First-principles data

We ran DFT (r2SCAN) on Hf4In5Ga2 in P2/m and found that its computed band-gap energy is 0.0 eV.
When C<sub>10</sub>H<sub>18</sub>N<sub>2</sub>S<sub>2</sub> in No. 15 is calculated with hybrid DFT (HSE06), the computed band-gap energy is 2.7 eV.
When Er1 S8 Tb3 Tl4 in No. 166 is calculated with hybrid DFT (HSE06) (remark: 4f levels left out), the computed band-gap energy is 2.0 eV.
When SrCa2 in P-3m1 is calculated with DFT (r2SCAN), the computed band-gap energy is 0.0 eV.
When Ag5 Br2 S4 V1 in No. 38 is calculated with hybrid DFT (HSE06), the computed band-gap energy is 1.2 eV.
When RbTlCeCl6 in P-31c is calculated with hybrid DFT (HSE06), the computed band-gap energy is 2.4 eV.
We ran hybrid DFT (HSE06) on Ag1 F6 Fr1 Ge1 in No. 149 and found that its computed band-gap energy is 5.0 eV.
We ran r2SCAN+rVV10 on As3 Mn1 Sr3 in No. 62 and found that its computed band-gap energy is 0.0 eV.
We ran hybrid DFT (HSE06) on O6 Pd1 Sb2 in No. 150 and found that its computed band-gap energy is 0.2 eV.
When Au1 In1 Mg1 Zr1 in No. 47 is calculated with DFT (r2SCAN), the computed band-gap energy is 0.0 eV.
When C<sub>18</sub>H<sub>42</sub>B<sub>20</sub> in No. 2 is calculated with r2SCAN+rVV10, the computed band-gap energy is 4.9 eV.
When C<sub>19</sub>H<sub>13</sub>N in No. 2 is calculated with hybrid DFT (HSE06), the computed band-gap energy is 3.3 eV.
When Pd5 Pt1 Y6 in No. 65 is calculated with DFT (r2SCAN), the computed band-gap energy is 0.0 eV.
We ran hybrid DFT (HSE06) on NiSi3P2 in P1 and found that its computed band-gap energy is 0.0 eV.
We ran r2SCAN+U+rVV10 on Ag1 Cl4 Co1 in No. 13 and found that its computed band-gap energy is 0.3 eV.
When Pd2 Sr3 Zn9 in No. 71 is calculated with DFT (r2SCAN), the computed band-gap energy is 0.0 eV.